[DFT-r2SCAN] β-Mn2V2O7 [C2/m], (110) surface, 10.2 Å film: ionization energy = 6.0 eV; vs measured: Mn2V2O7 (phase not stated): ionisation energy = 5.5 eV (film, UPS)
[MACE-MPA-0 (machine-learned potential)] rhombohedral ZrHfC₂ [R3̄m], neutral antisite Zr on the Hf sublattice, +1% equibiaxial strain in (0001) ∥ cubic {111}, supercell size: 32 atoms, pure elemental reservoirs: defect formation energy = 0.3 eV